Calculated properties

| compound | symmetry | functional | result |
|---|---|---|---|
| Ba₃Cu₂ | #164 | r2SCAN | occupation n_5p per Ba atom 6.0; occupied Ba 5p band center relative to the Fermi level -14.44 eV; occupation n_3d per Cu atom 9.9; occupied Cu 3d band center relative to the Fermi level -2.80 eV |
| Y₆Sb₂As₃Te | #12 | r2SCAN+rVV10 | bulk elastic modulus 75 GPa |
| Pb2YSbO6 | Fm-3m | r2SCAN | energy above the ground-state hull 66 meV/atom; atomization energy per atom 4.95 eV per atom; D_calc 8.28 g cm⁻³; formation energy per atom including spin-orbit coupling -1.942 eV per atom |
| Pd6GaSb2 | P-62m | r2SCAN | Pd 4d contribution to N(EF) in states per eV per Pd atom 0.11; Ga 4s contribution to N(EF) in states per eV per Ga atom 0.020; Ga 4p contribution to N(EF) in states per eV per Ga atom 0.11; Sb 5s contribution to N(EF) in states per eV per Sb atom 0.061; Sb 5p contribution to N(EF) in states per eV per Sb atom 0.24 |